Calculated properties

We ran AM05 on the point defect $\mathrm{In_{Ru}}$ in B2 ruthenium monosilicide (1 out of 16) (remark: doubtful: it includes the strain energy of another functional's geometry) and found that its substitution energy is 5.13 eV.